Simulation summary

When carbon-site aluminum in 3C-SiC (F-43m, no. 216) (net charge +3, 2 unpaired e⁻, Al relaxes off-site to a V-Al_i-like complex, 1E20 defects/cc, no scattering by free electrons or holes) is calculated with r2SCAN + T-matrix and Boltzmann transport (remark: this method missed its lab check on dopants that give free carriers; the defect's scattering is probably a little low; leaves out scattering by the defect's spin or reorientation; may not be converged in the phonon mesh), the lattice thermal conductivity at 200 K is 246 W/(m K), the lattice thermal conductivity at 400 K is 143 W/(m K) and the lattice thermal conductivity at 600 K is 105 W/(m K).